DFT results

crystal & space group & theory & bulk modulus [GPa] \\
\hline
Cs$_3$Mg$_2$ZnBi$_3$ & Pmmn & r2SCAN+rVV10 & 20 \\
Y5Sc3O12 & P-1 & r²SCAN & 169 \\
sodium hydrosulfide (NaHS) & R3m & r²SCAN & 23 \\
diruthenium phosphide (Ru$_2$P) & Pnma & PBE & 240 \\
K$_2$V(BO$_3$)$_2$ & R$\bar{3}$m & r2SCAN+rVV10 & 100 \\
ZrTaOsIr & Pmmm & PBE & 220 \\
CdPdCl6 & R-3 & r2SCAN+rVV10 & 40 \\
ScAl(BO$_3$)$_2$ & P312 & r²SCAN & 194 \\